Calculations on a Hg$_3$SSe$_2$(010) slab in Cc (6.4 Å thick layer) with DFT (LDA) yield a computed bandgap of 0.67 eV.

Experiment gives undoped Ag2SnTe3 (phase not stated) a band gap of 0.08 eV (thermal gap, transport). Calculations on As substituting for Te (site 3 of 3) in Ag2SnTe3 in Cc (1 in 18) with DFT-HSE06 yield a computed max. energy gap near E$_F$ of 0.298 eV and a computed energy separation between the highest filled and lowest empty states of 0.000 eV.